First-principles data

trigonal Rb₆OTe₂ (space group #162) was studied in r2SCAN+rVV10, where its volume equals 42.6 Å³ per atom.
Within DFT-PBE, orthorhombic LuBN (space group #63) is found to have a volume of 11.0 Å³ per atom.
Within DFT-r2SCAN, tetragonal CaAuN (space group #131) is found to have a volume of 17.6 Å³ per atom.
Within r2SCAN+rVV10, LiZnBO3 (space group P-1) is found to have a volume of 9.6 Å³ per atom.